Q: What does r2SCAN molecular dynamics give for the recoil ejection of SiH from the surface of Si(100)-(2×1), with one NH2 and one H on each dimer, and every NH2 on the same side of the row (individual trajectory after a 9.659 eV surface-normal kick toward the vacuum on SiH as a whole, linked to the slab by 3 Si–Si bonds, its Si located 2.28 Å below the uppermost atom, 1.18 nm² cell at 0 K)?
A: The normal component of the SiH kinetic energy after 80.19 fs is 0.87 eV, the normal component of the SiH kinetic energy after 102.65 fs is 0.61 eV and the normal component of the SiH kinetic energy after 131.22 fs is 0.38 eV.